Calculated properties

MgIn2Cl4 in #12 by r²SCAN → mean interatomic distance between indium and its 7 nearest neighbouring atoms 3.330 Å